{"formula": "BiSbGe2O7", "sg": "C2", "xc": "HSE", "avg. distance from Bi to its 6 NNs [angstrom]": 2.369, "avg. distance from Sb to its 6 NNs [angstrom]": 2.304}
{"formula": "Ba4Pd8As4BiSb3", "sg": "Amm2", "xc": "r²SCAN", "avg. distance from Bi to its 6 NNs [angstrom]": 2.885}